Calculated properties

thermal Ni ALD on Ni(111) with Ni(iPr-dad)2 as the precursor and H2 as the co-reactant, doses: 10 Pa for 2 s then 100 Pa for 10 s, with 5 s purges, iPr-dad: 1,4-diisopropyl-1,4-diazabutadiene by a mean-field microkinetic model on rev-vdW-DF2 (worse than guessing on published processes) (remark: this model missed its lab check; the model has no sink for the precursor's carbon, so any that stays limits growth; no growth of Ni, with solid C favoured; that may be false, as this functional puts deposition too far uphill) -> net growth per cycle (GPC) of Ni at 100 °C 0.00 atoms/nm²
thermal ALD of NiSi on Ni/Si-terminated NiSi(010) (axes b < a < c) from Ni(EtCp)2, then SiHCl3, then H2, doses: 10 Pa for 2 s then 100 Pa for 10 s then 100 Pa for 10 s, with 5 s purges by a mean-field microkinetic model on r2SCAN+rVV10//rev-vdW-DF2 (worse than guessing on published processes) (remark: this model missed its lab check; growth from the precursor alone may be false; the model has no sink for the precursor's carbon, so any that stays limits growth; some by-products' volatility is assumed; saturation is unsure, as dense layers rebuild the surface; no growth of NiSi, with solid SiC favoured; that may be false, as this functional puts deposition too far uphill) -> net growth per cycle (GPC) of Ni at 200 °C 0.00 atoms/nm², net growth per cycle (GPC) of Si at 200 °C 0.00 atoms/nm²